Calculated properties

Task: estimate the r²SCAN+D3(BJ) result for rhombohedral GaP (R-3m, #166).
Answer: CBM effective mass 0.28 m_0
In the lab, GaP (F-43m) shows an electron mass of 0.25 m_e (n-type, cyclotron mass, B along [100], pulsed-field cyclotron resonance).

Task: estimate the DFT-LDA result for cubic PbTiO3 (Pm-3m, #221) (in the PbZrO3 lattice) (remark: doubtful).
Answer: CBM effective mass 0.73 m_0

Task: estimate the DFT (PBEsol) result for YAl2N3 (Cmc21) (+1% uniaxial strain along [010]).
Answer: CBM effective mass 0.58 m_0

Q: What does DFT-LDA give for GaAl2P2As (Cm) (remark: doubtful)?
A: The CBM effective mass is 0.32 m_0.

Q: What does revPBE give for rhombohedral HgPbSSe (R3m, #160) (remark: doubtful: the gap is so narrow that the bands may be inverted)?
A: The CBM effective mass is 0.19 m_0.

Q: What does DFT (r2SCAN) give for monoclinic Y4AlGaN6 (Cm, #8)?
A: The CBM effective mass is 0.31 m_0.

Q: What does DFT (PBEsol) give for monoclinic Al4AsSb3 (Cm, #8) (+0.75% (010) biaxial strain)?
A: The CBM effective mass is 0.11 m_0.

Task: estimate the DFT-LDA result for rhombohedral Li2SnMoO6 (R-3, #148).
Answer: CBM effective mass 1.04 m_0